Formula & Space group & Case & Method & VBM depth below vacuum [eV] \\
\hline
ZrGe$_2$O$_6$ & C2/c, No. 15 & (110) surface plane, GeO$_2$ termination above O, from the bulk band edges & HSE06 & 9.17 \\
BiZn2VO6 & P-1 & (010) surface, ending in O over ZnO, from the bulk band edges & HSE06 & 7.90 \\
MnCr2Se4 & C2/m & (20-1) surface, ending in Se over Cr, Se and Mn, from the bulk band edges & HSE06 & 5.76 \\
La$_2$Zr$_2$O$_5$Se$_2$ & I4/mmm, No. 139 & (001) surface plane, Se termination above La, from the bulk band edges & HSE06 & 6.38 \\